Simulation summary

According to DFT-r2SCAN, hexagonal Ta-Cu-Ni compound Ta2Cu3Ni3 in P-6m2, no. 187 has an energy of formation of -0.03 eV per atom.
At the BLYP level, tetragonal Hf-Zr-Mn-Fe compound Hf2Zr2MnFe3 in P4mm, no. 99 (superlattice with 2/2 periodicity) (remark: doubtful: the average over energy may be far from the value at the Fermi level itself, and can even change the other way) shows a density of states within about 0.4 eV of the Fermi level of 0.668 states/eV per atom.
According to MACE-MPA-0 (machine-learned potential), orthorhombic scandium cobalt carbide (ScCoC2) in Amm2, no. 38 has a bulk modulus of 183 GPa.
According to rSCAN, cubic Ir-Pb compound IrPb2 in Fm-3m, no. 225 has a density of states within about 0.4 eV of the Fermi level of 0.413 states/eV per atom.